Simulation summary

DFT (r2SCAN) predicts that RuIn8Mg6LiF40 in No. 2 has a theoretical density of 4.36 g/cm3 and a cohesive energy per atom of 4.34 eV/atom.
r2SCAN+rVV10 gives CuMgAs in No. 62 a formation enthalpy of -0.43 eV/atom.